DFT results

Compound  System  Functional  Remark  Energy change from the bare film (per pair of charges put on the faces, negative if favorable) [eV]
freestanding ZrO2 membrane with (001) faces and 6 cation layers, derived from the polar oIII polymorph (Pca2_1)  P ∥ c, 1×2 cell, 1 O²⁻ moved (P− face → P+ face) per 53 Å²  one-shot HSE06 on r2SCAN+rVV10 orbitals and geometries  not checked against measurements; rough, as the bare film leaves this phase  1.949